Calculated properties

Pb<sub>3</sub>P<sub>4</sub> (P-43m, No. 215) | r2SCAN | enthalpy of formation: 0.33 eV atom⁻¹
BaAgCu (P-6m2, No. 187) | BLYP | enthalpy of formation: -0.30 eV atom⁻¹
In4P3As (P3m1) | SevenNet-l3i5+D3(BJ) (machine-learned potential) | enthalpy of formation: -0.17 eV atom⁻¹
TaAg<sub>2</sub>In (F-43m, No. 216) | rMS-RPBEl | enthalpy of formation: 0.40 eV atom⁻¹
ordered CaGe<sub>0.5</sub>Si<sub>0.5</sub>N<sub>2</sub> (I-4, No. 82) | LDA (remark: doubtful: it includes the strain energy of another functional's geometry) | enthalpy of formation: -1.24 eV atom⁻¹
Ti<sub>2</sub>FeIr<sub>2</sub>NiAl<sub>2</sub> (P-4m2, No. 115) | MACE-MPA-0 (machine-learned potential) | enthalpy of formation: -0.78 eV atom⁻¹
YSc4AlN6 (P-3m1) | vdW-DF-C09 (remark: doubtful: it includes the strain energy of another functional's geometry) | enthalpy of formation: -2.20 eV atom⁻¹
BaBeGeO<sub>4</sub> (Cm, No. 8) | r2SCAN | enthalpy of formation: -2.63 eV atom⁻¹
BaAgGa<sub>3</sub> (I4mm, No. 107) | MACE-MPA-0 (machine-learned potential) | enthalpy of formation: -0.39 eV atom⁻¹
PbSn<sub>2</sub>Te<sub>2</sub>Se (C2, No. 5) | PBEsol | enthalpy of formation: -0.36 eV atom⁻¹
Cs<sub>2</sub>CdGeS<sub>4</sub> (I-4, No. 82) | LDA | enthalpy of formation: -0.96 eV atom⁻¹
InZr<sub>2</sub>Ti (P4/mmm, No. 123) | PET-MAD-S 1.6 (machine-learned potential) | enthalpy of formation: -0.18 eV atom⁻¹
WOCl<sub>4</sub> (I4, No. 79) | vdW-DF-cx | enthalpy of formation: -1.58 eV atom⁻¹; vs observed: formation enthalpy = -671.1 kJ/mol (298.15 K)
SrAg<sub>4</sub>In (F-43m, No. 216) | PET-OMat-S (machine-learned potential) | enthalpy of formation: -0.23 eV atom⁻¹
K5NCl2 (R-3m) | LAK (remark: doubtful: it includes the strain energy of another functional's geometry) | enthalpy of formation: -0.92 eV atom⁻¹
Ga<sub>6</sub>P<sub>3</sub>NSb<sub>2</sub> (Cm, No. 8) | SevenNet-0 (machine-learned potential) | enthalpy of formation: -0.17 eV atom⁻¹
Hf<sub>4</sub>C (Pm-3m, No. 221) | PBEsol | enthalpy of formation: -0.27 eV atom⁻¹
Cs2Pb2BrCl5 (Cm) | PET-OMat-S (machine-learned potential) | enthalpy of formation: -1.66 eV atom⁻¹
Sb8Te11S (Pm) | PET-OMat-S+D3(BJ) (machine-learned potential) | enthalpy of formation: -0.11 eV atom⁻¹
CsTaOBrCl<sub>3</sub> (P1, No. 1) | TPSS (remark: doubtful: it includes the strain energy of another functional's geometry) | enthalpy of formation: -1.81 eV atom⁻¹
V<sub>6</sub>PtGa (Pm-3, No. 200) | PET-OMat-S (machine-learned potential) | enthalpy of formation: -0.33 eV atom⁻¹
In2Al5As6P (R3m) | PBEsol | enthalpy of formation: -0.36 eV atom⁻¹
Ti<sub>4</sub>PdInC<sub>2</sub> (P-6m2, No. 187) | LDA | enthalpy of formation: -0.75 eV atom⁻¹
KH<sub>2</sub>SI (Pmma, No. 51) | HSE06 | enthalpy of formation: -0.77 eV atom⁻¹
PdPt2TeS5 (Cm) | SCAN+rVV10 | enthalpy of formation: -0.48 eV atom⁻¹
CsRbTe2 (Pmc21) | LDA (remark: doubtful: it relaxed to a cell whose proportions differ from the given one's by over 8%) | enthalpy of formation: -0.98 eV atom⁻¹
BeCdPb2Bi4 (I-4) | r2SCAN+SOC (remark: doubtful: it includes the strain energy of another functional's geometry) | enthalpy of formation: 0.14 eV atom⁻¹
CCl4 (I-42m) | SevenNet-l3i5+D3(BJ) (machine-learned potential) | enthalpy of formation: -0.30 eV atom⁻¹
CsFeF<sub>6</sub> (R-3m, No. 166) | PBEsol | enthalpy of formation: -2.21 eV atom⁻¹
Fe<sub>2</sub>BiNbO<sub>6</sub> (R3, No. 146) | rVV10 | enthalpy of formation: -1.70 eV atom⁻¹
Zr3BN (R32) | PBEsol | enthalpy of formation: -1.01 eV atom⁻¹
LaY<sub>2</sub>Cd (P4/mmm, No. 123) | HSE06 (remark: doubtful: it includes the strain energy of another functional's geometry) | enthalpy of formation: -0.19 eV atom⁻¹